Calculated properties

r2SCAN+rVV10 for the defects, against the other code's G0W0 band edges gives the cesium cadmium telluride Cs₂Cd₃Te₄ (Ibam) a p-type Fermi-level pinning energy relative to the G₀W₀ valence band maximum of 0.95 eV and an n-type doping limit below the G0W0 CBM of 0.34 eV.

r²SCAN predicts that the (310) surface of CaCu9In2 (P4/mbm) has a surface formation energy of 1.3 J/m2.

r²SCAN gives the gallium aluminum phosphide Ga₂AlP₃ (P3m1) a calculated band-gap energy of 1.8 eV.

r²SCAN gives the titanium platinum carbide Ti₃Pt₂C₂ (P6₃mc) a mass per unit volume of 10.48 g/cm^3, a decomposition energy (negative if stable) of 93 meV atom⁻¹, a cohesion energy of 6.70 eV per atom and a density of states at the Fermi level of 0.39 per eV per atom.

r²SCAN gives the (112) facet of lutetium iridium germanide LuIr₂Ge₂ (P4/nmm) a surface formation energy of 1.3 J/m2.

r²SCAN predicts that Li₃₁MnO₈Cl₁₆ (P4mm) has a calculated band-gap energy of 0.6 eV.

r2SCAN+rVV10 predicts that the Hf₂CO₂(0001) surface (P3̄m1) has a valence band maximum below the vacuum level of 5.3 eV.

HSE06 gives Ga₂Al₈As₅P₅ (P4̄m2) a ΔH_f of -0.6 eV per atom.

r²SCAN predicts that Al₂Si₂O₇ (C2/m) has a calculated band-gap energy of 6.2 eV.

r2SCAN+rVV10 predicts that the KTh₂ONF₄(001) surface (I4̄m2) (remark: may be polar) has a surface formation energy of 1.4 J/m2.

r²SCAN predicts that a neutral vacant aluminum site (VAl) in titanium tungsten aluminum carbide Ti₂W₂AlC₃ (P6̄m2) has a change in total cell magnetization due to one vacancy of 0.00 Bohr magnetons.

HSE06 predicts that BaCa₂H₅F (P6̄2m) has a calculated direct band gap of 4.33 eV and a calculated E_g^SOC of 4.18 eV.

r²SCAN gives Ni5PtZn2 (I4/mmm) a mass per unit volume of 10.90 g/cm^3, a decomposition energy (negative if stable) of 64 meV atom⁻¹, a cohesion energy of 4.15 eV per atom and a density of states at the Fermi level of 0.62 per eV per atom.

r²SCAN predicts that Na₃AgGeNb₂TeO₁₂ (C2) has a volume per atom of 13 Å^3/atom.

r²SCAN predicts that the (100) surface of LaNb3O9 (Pnma) has a surface formation energy of 1.1 J/m2.

r2SCAN+U gives the magnesium nickel oxide Mg₆NiO₈ (Fm3̄m) a G-modulus of 116 GPa and an E-modulus of 279 GPa.